Ba2LaYSe4 (P2/m) / r²SCAN+rVV10 / enthalpy of formation -2.25 eV/atom